According to r2SCAN+rVV10, Cu2FPSe4 (space group P-1) has a net magnetic moment μ of 0.00 μB/atom. According to r2SCAN meta-GGA, Ba3O7V2 (space group I4/mmm) has an E_form of -2.96 eV atom⁻¹. According to r2SCAN meta-GGA, Mn3SnN (space group Cmcm) has a compression modulus of 85 GPa. According to r2SCAN+U, MoO6V2 (space group Cm) has a density of 3.95 g/cm3 and an E_hull (compound itself excluded from the hull) of 249 meV/atom. According to r2SCAN+rVV10, As3LaTeTh2 (space group P212121) has a volume of 26.8 Å^3/atom. At the r2SCAN meta-GGA level, Al3BaGe (space group I4mm) shows a volume of 23.1 Å^3/atom. At the GGA-PBEsol level, CaSc2Si2 (space group Cmce) shows a density of 2.95 g/cm3 and a DOS at E_F of 0.72 per eV per atom. At the r2SCAN+U level, MoNbO4 (space group I41md) shows an E_form of -2.59 eV atom⁻¹. According to HSE06 hybrid DFT, AgBiK14O20P4 (space group P1) has a calculated E_g of 3.14 eV. At the r2SCAN meta-GGA level, Ir3O11Sm3 (space group Pn-3) shows a density of 9.79 g/cm3 and an E_hull (compound itself excluded from the hull) of 28 meV/atom. According to PBEsol+DMFT at 600 K with a fixed double counting, CuNi4Pd5 (space group P4/mmm) (double counting: fixed, bands: pbesol, kelvin: 600) has a DMFT magnetic-ion character of the band-edge states (lesser of the two edge values, 0 if there is no gap or a broad band defines it) of 0.00 %. According to r2SCAN meta-GGA, ordered Sc0.75In0.25N (space group Amm2) has a volume of 12.6 Å^3/atom.